Computed values

| crystal | space group | system | theory | remark | result |
|---|---|---|---|---|---|
| Zn2CdAl2 | #139 | - | HSE06 | without LO-TO splitting | highest-frequency Γ mode without LO–TO splitting 307 1/cm |
| VPt4 | I4/m | - | r2SCAN | - | enthalpy of formation -0.39 eV/atom |
| In10PN | #10 | - | PBEsol | doubtful: the cells may differ in a second way, such as a distortion that only some of them made, so their differences needn't come from the stated change | length of lattice vector c 12.40 Å; conventional-cell β 98.79 ° |
| magnesium indium telluride (MgIn2Te4) | #111 | - | BLYP | - | calculated minimum direct energy gap 0.589 eV |
| HfCl4 | I-42m | on the lattice of TiCl4 | HSE06+D3 | - | calculated E_gap 6.24 eV |
| Hg2SnGeP4 | I-4 | - | LDA | - | volume per atom 23.3 Å^3/atom |
| Zr2VRh | #123 | - | r2SCAN | without LO-TO splitting | highest-frequency Γ mode without LO–TO splitting 244 1/cm |
| Zr2Nb2Zn | #139 | - | PBEsol | - | density of states within about 0.2 eV of the Fermi energy 1.016 states/eV per atom; shear modulus (VRH average) 44.54 GPa; VRH-averaged elastic modulus E 119.8 GPa; elastic stiffness c11 199.1 GPa; elastic stiffness c12 99.35 GPa; elastic stiffness c13 101.7 GPa |
| AgAl | Pm | - | rMS-RPBEl | - | density of states within about 0.2 eV of the Fermi energy 0.271 states/eV per atom |
| Ti3MoSi2 | #123 | - | PBEsol | - | c-axis resistivity scaling figure of merit (ρ0λ) 15.23 10⁻¹⁶ Ω m² |
| RbZnLuBr6 | #149 | - | r2SCAN+D3(BJ)+SOC | - | volume per atom 34.6 Å^3/atom |
| YLiSSe | Cmm2 | - | PBEsol | - | volume per atom 21.9 Å^3/atom |